First-principles data

LAK predicts that Ge3Bi2Te6 (space group R3m) (at 0.5 GPa) (remark: doubtful: the average over energy may be far from the value at the Fermi level itself, and can even change the other way) has a density of states N(E) averaged over approximately EF ± 0.4 eV of 0.268 states/eV per atom.

LDA gives GaBNSb (space group P3m1) a density of states N(E) averaged over approximately EF ± 0.4 eV of 0.147 states/eV per atom.

optB86b-vdW predicts that TiMo3S6Te2 (space group P3m1) (in the ZrMo3S6Te2 lattice) has a density of states N(E) averaged over approximately EF ± 0.4 eV of 0.247 states/eV per atom.

r2SCAN+D3(BJ) gives Pt3ZrTeSe7 (space group P3m1) a density of states N(E) averaged over approximately EF ± 0.4 eV of 0.219 states/eV per atom.

PBEsol gives NbW2Mo8 (space group C2/m) a density of states N(E) averaged over approximately EF ± 0.4 eV of 0.551 states/eV per atom.

r2SCAN+rVV10 gives W4Cr9 (space group R-3m) ((0001) plane strained biaxially by -1.6%) a density of states N(E) averaged over approximately EF ± 0.4 eV of 1.002 states/eV per atom, a strain energy per atom of 11.59 meV/atom and a mean biaxial stress (tension positive) of -9.234 GPa.

PBEsol gives Ga7N6Sb (space group R3m) a density of states N(E) averaged over approximately EF ± 0.4 eV of 0.086 states/eV per atom.

TASK gives CaTaO2 (space group C2/m) a density of states N(E) averaged over approximately EF ± 0.4 eV of 0.221 states/eV per atom.

PBEsol gives Ru6Al5Sn (space group Cmmm) a density of states N(E) averaged over approximately EF ± 0.4 eV of 0.702 states/eV per atom.

BLYP gives FeSnPb (space group Ima2) (AFM stacking of FM (110) layers) a density of states N(E) averaged over approximately EF ± 0.4 eV of 0.973 states/eV per atom and a highest spin moment of any atom of 2.219 Bohr magnetons.

PBEsol gives WNi3 (space group Pmmn) a density of states N(E) averaged over approximately EF ± 0.4 eV of 0.685 states/eV per atom, a G_VRH of 108.5 GPa, a modulus of elasticity (Hill average) of 287.7 GPa, a Poisson's ratio (Voigt–Reuss–Hill average) of 0.326, an aggregate compressional wave velocity VP of 5.683 km s⁻¹ and a shear sound speed (polycrystalline) of 2.888 km s⁻¹.

HISS predicts that Ag3Mn3VS8 (space group R-3m) (+0.75% biaxial strain in the (0001) plane) has a density of states N(E) averaged over approximately EF ± 0.4 eV of 0.126 states/eV per atom, a spin polarisation in the vicinity of the Fermi level of 99.88 %, a highest spin moment of any atom of 4.261 Bohr magnetons, a strain energy per atom of 0.625 meV/atom and a mean biaxial stress (tension positive) of 0.682 GPa.

r2SCAN predicts that WRu6Al5 (space group Cmmm) has a density of states N(E) averaged over approximately EF ± 0.4 eV of 0.495 states/eV per atom, a G_VRH of 128.9 GPa, a modulus of elasticity (Hill average) of 328.2 GPa, a Poisson's ratio (Voigt–Reuss–Hill average) of 0.273, an aggregate compressional wave velocity VP of 6.604 km s⁻¹ and a shear sound speed (polycrystalline) of 3.693 km s⁻¹.

r2SCAN+rVV10 gives Ag2Sb2MnTe6 (space group C2/m) a density of states N(E) averaged over approximately EF ± 0.4 eV of 0.396 states/eV per atom, a spin polarisation in the vicinity of the Fermi level of 36.51 % and a highest spin moment of any atom of 4.233 Bohr magnetons.

LDA gives Cd2SnSTeSe (space group Cmcm) a density of states N(E) averaged over approximately EF ± 0.4 eV of 0.232 states/eV per atom.

r2SCAN predicts that Ti6RhCu (space group Pmmm) has a density of states N(E) averaged over approximately EF ± 0.4 eV of 1.085 states/eV per atom and a ΔE relative to the I4/mmm configuration of 11.74 meV/atom.